DFT results

With r2SCAN+rVV10, we obtain for Sb-site Rh in stibnite antimony sulfide (Pnma) (at the 4c position, 5 × S at ⟨d⟩ = 2.70 Å) (remark: this charge state isn't settled) a distance from the Rh atom to its nearest neighbour, S (charge -2) of 2.34 Å, a displacement of the Rh atom from the lattice site (charge -2) of 0.37 Å, a distance from the Rh atom to its nearest neighbour, S (charge -4) of 2.34 Å and a displacement of the Rh atom from the lattice site (charge -4) of 0.42 Å.